Computed values

the reaction IrCp(CO)* → Ir(CO)* + (Cp)* on Si-terminated IrSi(011) (axes b < a < c) was studied in harmonic transition-state theory on rev-vdW-DF2 (remark: this method missed its lab check on barriers), where its log₁₀ of the forward rate constant kf (s⁻¹) at 200 °C equals 9.6, its log₁₀ of the forward rate constant kf (s⁻¹) at 300 °C equals 10.2, its log₁₀ of the forward rate constant kf (s⁻¹) at 400 °C equals 10.6 and its log10 of the site-normalized backward rate constant in s⁻¹ at unit coverages, 300 °C equals 8.4.

Within harmonic transition-state theory on rev-vdW-DF2, the reaction CHCHCHCHC* + O* → CCHCHCHC* + OH* on the Ir(211) surface (remark: this method missed its lab check on barriers; the barrier may be far too high, as the path may not begin at the reactant's lowest pose) is found to have a base-10 logarithm of the per-site forward rate constant in s⁻¹ at 200 °C and unit coverages of -0.2, a base-10 logarithm of the per-site forward rate constant in s⁻¹ at 300 °C and unit coverages of 2.2, a base-10 logarithm of the per-site forward rate constant in s⁻¹ at 400 °C and unit coverages of 3.9 and a log10 of the site-normalized backward rate constant in s⁻¹ at unit coverages, 300 °C of 1.8.